First-principles data

## Sr3LaSi8 [P-4m2, no. 115]
DFT-r2SCAN results
mass density: 3.84 g/cm³
energy relative to competing phases: 3 meV per atom
cohesive energy per atom: 4.38 eV/atom
density of states at the Fermi level: 0.26 per eV per atom

## In3Sn [Pm-3m]
DFT-r2SCAN results
mass density: 7.24 g/cm³
cohesive energy per atom: 2.55 eV/atom
density of states at the Fermi level: 0.48 per eV per atom

## MnGeO4 [Pmmm, no. 47]
DFT-r2SCAN results
mass density: 5.73 g/cm³
energy relative to competing phases: 3 meV per atom
cohesive energy per atom: 4.99 eV/atom

## ReSeS [P-1]
vdW-DF-cx results
mass density: 8.45 g/cm³
energy relative to competing phases: 24 meV per atom

## Tl5SrTiVS8 [P21212, no. 18]
r2SCAN+rVV10 results
mass density: 5.77 g/cm³
energy relative to competing phases: 22 meV per atom
cohesive energy per atom: 4.04 eV/atom

## half-Heusler TiCoAs [F-43m, no. 216]
DFT-r2SCAN results
mass density: 7.00 g/cm³
energy relative to competing phases: -153 meV per atom
cohesive energy per atom: 4.95 eV/atom

## Co3AlO6 [R3, no. 146]
DFT-r2SCAN results
mass density: 5.67 g/cm³
cohesive energy per atom: 5.19 eV/atom

## In3S4 [Fd-3m, no. 227]
r2SCAN+rVV10 results
mass density: 4.72 g/cm³
cohesive energy per atom: 3.57 eV/atom
density of states at the Fermi level: 0.311 per eV per atom

## Al2SnSi2O8 [C2/c, no. 15]
DFT-r2SCAN results
mass density: 3.29 g/cm³
energy relative to competing phases: 47 meV per atom
cohesive energy per atom: 6.11 eV/atom

## InSnTaO6 [P321, no. 150]
DFT-r2SCAN results
mass density: 7.74 g/cm³
energy relative to competing phases: 53 meV per atom
cohesive energy per atom: 5.73 eV/atom

## Dy2Ir3Al [R-3m, no. 166]
DFT-r2SCAN results
mass density: 14.53 g/cm³
energy relative to competing phases: -29 meV per atom
density of states at the Fermi level: 0.45 per eV per atom

## Sr2PtInGaAs3 [P3m1, no. 156]
DFT-r2SCAN results
mass density: 6.30 g/cm³
energy relative to competing phases: 70 meV per atom
cohesive energy per atom: 3.79 eV/atom
density of states at the Fermi level: 0.31 per eV per atom

## Nb2VO6 [P42/mnm, no. 136]
DFT-r2SCAN results
mass density: 5.37 g/cm³
energy relative to competing phases: -14 meV per atom
cohesive energy per atom: 6.67 eV/atom

## Ba2IrH5 [P4/nmm]
DFT-r2SCAN results
mass density: 5.98 g/cm³
energy relative to competing phases: 1 meV per atom
cohesive energy per atom: 3.53 eV/atom

## CsMgBr3 [Pm-3m, no. 221]
DFT-r2SCAN results
mass density: 4.21 g/cm³
energy relative to competing phases: 38 meV per atom
cohesive energy per atom: 3.14 eV/atom

## Sr3Hg3Sb4 [P2/m]
DFT-r2SCAN results
mass density: 6.64 g/cm³
energy relative to competing phases: 49 meV per atom
cohesive energy per atom: 2.37 eV/atom
density of states at the Fermi level: 0.01 per eV per atom

## Li3Ti4PdPt3In3Sn [R3m, no. 160]
r2SCAN+rVV10 results
mass density: 9.16 g/cm³
energy relative to competing phases: 8 meV per atom
cohesive energy per atom: 4.63 eV/atom

## NaHg7 [P-6m2, no. 187]
DFT-r2SCAN results
mass density: 11.50 g/cm³
energy relative to competing phases: 8 meV per atom
cohesive energy per atom: 0.65 eV/atom
density of states at the Fermi level: 0.25 per eV per atom

## InAl4Bi2Sb3 [R3m]
r2SCAN+rVV10 results
mass density: 5.34 g/cm³
energy relative to competing phases: 33 meV per atom
cohesive energy per atom: 3.23 eV/atom

## KCuCdTe2 [Pnma, no. 62]
DFT-r2SCAN results
mass density: 5.42 g/cm³
energy relative to competing phases: 40 meV per atom
cohesive energy per atom: 2.70 eV/atom

## PdSeS [Pca21, no. 29]
r2SCAN+rVV10 results
mass density: 5.84 g/cm³
energy relative to competing phases: 18 meV per atom
cohesive energy per atom: 3.72 eV/atom

## Pt5Al2O4 [P-3m1, no. 164]
DFT-r2SCAN results
mass density: 13.82 g/cm³
energy relative to competing phases: 27 meV per atom
density of states at the Fermi level: 0.30 per eV per atom

## ScTe [P63/mmc]
r2SCAN+rVV10 results
mass density: 5.71 g/cm³
energy relative to competing phases: 16 meV per atom
cohesive energy per atom: 4.71 eV/atom
density of states at the Fermi level: 0.57 per eV per atom
measured: ScTe (hexagonal, P63/mmc): density 5.65 g/cm³ (298 K)

## CeTa3Se6 [P6322, no. 182]
DFT-r2SCAN results
mass density: 8.05 g/cm³
energy relative to competing phases: -29 meV per atom
cohesive energy per atom: 5.54 eV/atom

## Ba3Mo2O8 [C2/c, no. 15]
r2SCAN+U results
mass density: 5.50 g/cm³
energy relative to competing phases: 71 meV per atom

## CaBi2O6 [P-31m]
DFT-r2SCAN results
mass density: 6.94 g/cm³
energy relative to competing phases: 28 meV per atom
cohesive energy per atom: 4.11 eV/atom

## orthorhombic SnSe [Pnma, no. 62]
r2SCAN+rVV10 results
mass density: 6.04 g/cm³
energy relative to competing phases: -91 meV per atom
cohesive energy per atom: 3.56 eV/atom
measured: density 6.18 g/cm³ (orthorhombic distorted rock salt, 300 K), cohesive energy 619 kJ/mol, or 3.21 eV per atom (heats of formation)

## ZrW2N4 [Cc]
DFT-r2SCAN results
mass density: 10.65 g/cm³
energy relative to competing phases: 28 meV per atom
cohesive energy per atom: 6.93 eV/atom

## Li2GeAs2 [Fdd2]
r2SCAN+rVV10 results
mass density: 3.89 g/cm³
energy relative to competing phases: 3 meV per atom
cohesive energy per atom: 3.16 eV/atom

## RaFe2As2 [I4/mmm, no. 139]
DFT-r2SCAN results
mass density: 7.20 g/cm³
energy relative to competing phases: -79 meV per atom
cohesive energy per atom: 3.93 eV/atom
density of states at the Fermi level: 0.05 per eV per atom

## BeAl2C2 [P-4m2, no. 115]
DFT-r2SCAN results
mass density: 2.82 g/cm³
energy relative to competing phases: 131 meV per atom
cohesive energy per atom: 5.36 eV/atom

## MgMoO4 [P21/c, no. 14]
r2SCAN+U results
mass density: 3.17 g/cm³
energy relative to competing phases: 64 meV per atom